DFT results

[DFT-HSE06] BaSrPd2P2 (P-3m1), (11-20) surface, 6.2 Å film: DOS near EF (about ±0.2 eV) = 0.414 states/eV per atom
[PBEsol+D3(BJ)] Ag9Cu (P4/mmm, #123): DOS near EF (about ±0.2 eV) = 0.279 states/eV per atom
[DFT-PBEsol] NiAu4 (I4/m): DOS near EF (about ±0.2 eV) = 0.469 states/eV per atom
[OFR2] PdIn2, slab model of the (111) surface, film thickness ~7 Å (remark: doubtful): DOS near EF (about ±0.2 eV) = 0.560 states/eV per atom
[BEEF-vdW] rock-salt ScSe(110) surface, 15.3 Å thick film: DOS near EF (about ±0.2 eV) = 0.747 states/eV per atom
[DFT-r2SCAN] In5Sn6 (C2/m), (110) surface, 16.2 Å film: DOS near EF (about ±0.2 eV) = 0.412 states/eV per atom
[DFT (LDA)] Nb2MnPd(110) surface (P4/mmm, #123), 8.1 Å thick film: DOS near EF (about ±0.2 eV) = 0.887 states/eV per atom
[DFT (LDA)] Co2Pt (Pnma), (100) surface, 10.3 Å film: DOS near EF (about ±0.2 eV) = 1.195 states/eV per atom, spin polarization near the Fermi level = -64.69 %, largest atomic spin magnetic moment = 1.933 μ_B
[DFT-r2SCAN] CuZnBi(110) surface (F-43m, #216), 10.9 Å thick film: DOS near EF (about ±0.2 eV) = 0.363 states/eV per atom
[DFT-PBEsol] Ti5Te(100) surface (Cmmm, #65), 6.0 Å thick film: DOS near EF (about ±0.2 eV) = 1.426 states/eV per atom
[DFT-PBEsol] Ti2Co3Al2 (R3m), (11-20) surface, 4.1 Å film: DOS near EF (about ±0.2 eV) = 1.161 states/eV per atom, spin polarization near the Fermi level = -16.46 %, largest atomic spin magnetic moment = 1.417 μ_B
[DFT (LDA)] BaPdAg2(11-20) surface (R-3m, #166), 9.3 Å thick film: DOS near EF (about ±0.2 eV) = 0.493 states/eV per atom